DFT results

[PET-OMAD-S (machine-learned potential)] Zr2NbIn (space group P4/mmm, No. 123): incompressibility = 102 GPa
[SevenNet-0 (machine-learned potential)] HfSnO4 (space group Cmmm, No. 65): incompressibility = 182 GPa
[SevenNet-0 (machine-learned potential)] Hf3ZrN (space group Pm-3m, No. 221): incompressibility = 196 GPa
[SevenNet-l3i5 (machine-learned potential)] RbAgO2 (space group Pmmm, No. 47): incompressibility = 39 GPa
[SevenNet-0 (machine-learned potential)] Hf4Cu4Sn2Si2AsP3 (space group Fmm2, No. 42): incompressibility = 139 GPa
[PET-OMat-S+D3(BJ) (machine-learned potential)] Cu2ZnBr4 (space group P-42m, No. 111): incompressibility = 31 GPa
[PET-OMAD-S (machine-learned potential)] Li2CdSiTeSe3 (space group Cm, No. 8): incompressibility = 35 GPa
[EAM (force field)] W7Ag (space group Cmmm, No. 65) (remark: doubtful: the cell is unstable against strain in DFT): incompressibility = 261 GPa
[GGA-PBEsol] Sn6S2SeTe3 (space group C2/m, No. 12): incompressibility = 53 GPa
[GGA-PBEsol] CuAgMnSiS4 (space group I-4, No. 82): incompressibility = 79 GPa
[SevenNet-0 (machine-learned potential)] Fe2CoPt3 (space group P2/m, No. 10): incompressibility = 179 GPa
[GGA-PBEsol] Na3VBr6 (space group C2): incompressibility = 11 GPa
[MACE-MPA-0 (machine-learned potential)] Ti4NiAl7 (space group Immm, No. 71): incompressibility = 135 GPa
[PET-OMAD-S (machine-learned potential)] Hf4MoPd3 (space group P4/mmm, No. 123): incompressibility = 149 GPa
[SevenNet-0 (machine-learned potential)] RuNi4 (space group Immm, No. 71): incompressibility = 242 GPa
[MACE-MPA-0+D3(BJ) (machine-learned potential)] SiBiTe3 (space group P-31m, No. 162): incompressibility = 32 GPa
[SevenNet-0 (machine-learned potential)] ScPO3 (space group R3m, No. 160): incompressibility = 63 GPa
[PET-OMat-S (machine-learned potential)] Cr2Co5Ni (space group I4/mmm, No. 139): incompressibility = 144 GPa
[PET-OMAD-S (machine-learned potential)] Pd7CuAs2 (space group I4/mmm): incompressibility = 164 GPa
[HSE] MgLaSn (space group Fmmm, No. 69): incompressibility = 53 GPa
[GGA-PBEsol] Mg4Cu2Zn (space group R-3m, No. 166): incompressibility = 57 GPa
[PET-OMat-S (machine-learned potential)] Mg2NbIr (space group F-43m, No. 216): incompressibility = 137 GPa
[EAM (force field)] WPd12 (space group Im-3): incompressibility = 182 GPa
[GGA-PBEsol] CdSnSb2 (space group I-42d): incompressibility = 43 GPa